{"formula": "a-Ga-Zn-O (cation ratio Ga:Zn = 1:1)", "case": "Ga atom (bonded to 4 O; 2.93 Å from the defect) at interstitial H (charge -1; as a hydroxyl; nearest metals Zn at 2.4 Å, Ga at 2.5 Å, Ga at 2.6 Å, Zn at 2.6 Å and Ga at 2.9 Å)", "xc": "r2SCAN", "remark": "not checked against measurements; a learned potential made the glass; metals trap two of the electrons; without the cell's charged background, about 0.2 eV higher per unit of positive charge; with the core hole its sign may differ", "initial-state gallium 1s core-electron binding energy minus its mean value in the film without defects [eV]": -0.08, "Ga 1s BE shift (initial state only, same atom, defective minus pristine) [eV]": 0.02}
{"formula": "amorphous In-Ga-Zn oxide (In:Ga:Zn = 1:3:2)", "case": "Ga atom (bonded to 4 O and 1 H; to 4 O without the defect; 1.83 Å from the defect) at an O vacancy with one H 2.6 Å away (charge -1; as H on metal; the missing O was bonded to 1 Ga and 3 Zn; the metals nearest to the vacant site are Ga at 1.5 Å, Zn at 1.7 Å, Zn at 1.8 Å, Zn at 3.0 Å and Ga at 3.3 Å)", "xc": "r2SCAN", "remark": "not checked against measurements; a learned potential made the glass; metals trap two of the electrons, and in HSE06 such forms are almost never as stable as charge +1; without the cell's charged background, about 0.2 eV higher per unit of positive charge; with the core hole its sign may differ", "initial-state gallium 1s core-electron binding energy minus its mean value in the film without defects [eV]": -0.22, "Ga 1s BE shift (initial state only, same atom, defective minus pristine) [eV]": -0.23}